DFT results

## β-ZrF4(100) with one added ZrF4 unit, added Zr atom (originally bonded to 6 F) carrying 2 OH (the surface has 2 F fewer), 1.54 nm² cell
r²SCAN+rVV10 results
Bader charge of the Zr atom: 2.83 e
total Bader charge of the ligands: -1.25 e
outward displacement of the Zr atom: -0.28 Å
length of the Zr atom's shortest bond to the surface: 2.13 Å
number of the Zr atom's remaining bonds to the surface: 3